Computed values

We ran DFT-PBEsol on rhombohedral Al2NP in R3m (biaxially strained by -2.4% in the (0001) plane) and found that its elastic strain energy is 12.66 meV/atom and its average of the two in-plane principal stresses (tension taken as positive) is -5.224 GPa.
When hexagonal WMo2N3 in P-6m2 ((11-20)-plane biaxial strain: +2%, cell clamped out of plane) is calculated with PET-OMat-S (machine-learned potential), the elastic strain energy is 21.43 meV/atom and the average of the two in-plane principal stresses (tension taken as positive) is 15.98 GPa.
We ran PET-MAD-S 1.6 (machine-learned potential) on tetragonal AuLi2F3 in I4/mmm (remark: doubtful: it relaxed to a cell whose proportions differ from the given one's by over 8%) and found that its V/N is 12.6 A^3/atom.
We ran DFT (r2SCAN) on tetragonal tin difluoride in P41212 (biaxially strained by +2% in the (110) plane) (remark: doubtful: it includes the strain energy of another functional's geometry) and found that its elastic strain energy is 4.462 meV/atom.
When monoclinic HfWN2 in C2/m is calculated with LDA (VWN), the electronic density of states near the Fermi level (within about 0.4 eV) is 0.323 states/eV per atom.
When cubic cobalt monoaluminide in P213 (uniaxially strained by -1% along [001]) is calculated with SevenNet-l3i5 (machine-learned potential), the elastic strain energy is 0.732 meV/atom and the uniaxial normal stress (compression negative) is -1.901 GPa.
We ran DFT-PBE on tetragonal Co2NiPt in I4/mmm and found that its ρ is 12.61 g/cm^3, its nearest-neighbor distance averaged over all atoms is 2.567 Å, its a is 3.630 Å and its average of the 12 shortest interatomic distances from the Pt site is 2.587 Å.
When orthorhombic PtPdSi2 in Pmn21 (uniaxially strained by +2% along [010]) is calculated with DFT-PBE, the distance from Si to its farthest first-shell neighbor is 2.878 Å and the strain averaged over the two transverse directions is -0.619 %.
We ran PET-OMat-S (machine-learned potential) on Al3PAsSb in P3m1 and found that its formation energy is -0.36 eV atom⁻¹.
When orthorhombic PbGe2WO8 in Cmm2 is calculated with MACE-MPA-0 (machine-learned potential), the GH is 82.67 GPa and the Hill Young's modulus EH is 208.3 GPa.
We ran hybrid DFT (HSE06) on cubic ordered Sn0.375Si0.625 in P-43m (external pressure of 2 GPa) and found that its computed Eg^dir is 1.118 eV.
We ran PET-OMat-S (machine-learned potential) on InYAl2N4 in Pm (remark: without LO-TO splitting) and found that its ω_max(Γ) is 738 1/cm.
In the lab, SiC (β (3C), F-43m) shows a bulk modulus of 225 GPa (298 K, from elastic constants). When rock-salt carborundum in Fm-3m is calculated with DFT (r2SCAN), the compression modulus is 265 GPa.
When YInAlN3 in Amm2 is calculated with hybrid DFT (HSE06), the computed Eg^dir is 1.099 eV.
We ran MACE-MPA-0 (machine-learned potential) on cubic V2MoRu in Fm-3m (external pressure of 4.5 GPa) (remark: without LO-TO splitting) and found that its ω_max(Γ) is 261 1/cm.
We ran DFT (r2SCAN) on monoclinic HfWTi2O8 in Cm (uniaxially strained by +3% along [010]) and found that its a is 12.12 Å, its b is 4.051 Å, its c-axis lattice parameter is 6.603 Å, its ρ is 6.249 g/cm^3, its nearest-neighbor distance averaged over all atoms is 1.909 Å and its min. O–1NN distance is 1.756 Å.